{"formula": "isolated slab with 6 metal-atom layers built from bulk ferroelectric Pca21 HfO2 in the (010) orientation", "case": "polar axis c, unpassivated 2×1 cell, 1 Ti replacing Hf in a 53 Å² cell, dopants at mid-thickness", "xc": "r2SCAN+rVV10", "remark": "not checked against measurements", "average effective coordination number (ECN) of titanium atoms": 5.5, "average Ti bond length [Å]": 1.946, "average Bader charge on the titanium atoms [e]": 2.34, "mean change in the vectors of bonds distant from the dopant sites [Å]": 0.04}